{"compound": "Rb3Ce3TiTe8", "space_group": "R-3m", "method": "r2SCAN+rVV10", "calculated smallest direct gap [eV]": 0.22, "calculated Eg (with SOC) [eV]": 0.19}